{"formula": "bare copper (100) substrate", "case": "band of the antisymmetric deformation of CH3 bonded to Si (mixed with the antisymmetric deformation of CH3 bonded to N; umbrella of CH3 bonded to N; 7 modes per cell) at the reacting site after the step SiMe3(NMe2) → SiMe3* + NMe2*, cell area 1.0 nm²", "xc": "r²SCAN+rVV10", "remark": "not checked against measurements; the product may have lower forms", "out-of-plane IR intensity per cell [km/mol]": 1.4}
{"formula": "reaction Ru(EtCp)2* + H* → Ru(EtCp)* + EtCpH* on Ru(10-15) precovered with 11.8 H per nm²", "case": "1.69 nm² cell, EtCpH: 1-ethylcyclopentadiene", "xc": "r²SCAN+rVV10//rev-vdW-DF2", "remark": "the same calculation in rev-vdW-DF2 missed its lab check on clean surfaces' barriers; an adsorbate's ring lies on the surface, and has nearly left its metal; an adsorbed state may be short-lived; the barrier may be too low, as DFT didn't follow the whole path; DFT didn't follow the whole path", "activation energy E_a (reference: reactants adsorbed separately) [eV]": 1.17}
{"formula": "Ag", "sg": "Fm-3m", "case": "Ti on Ag's site", "xc": "PBEsol on r²SCAN geometries", "μ(Ti) [μB]": 0}
{"formula": "the reactant complex of the gas-phase protolysis TaCl5 + CH3SH → Ta(CH3S)Cl4 + HCl", "case": "singlet", "xc": "PBE0-D3(BJ)//ωB97X-D3(BJ)", "remark": "not checked against measurements", "relative enthalpy at 298 K (vs. separated reactants) [kJ/mol]": -74.8}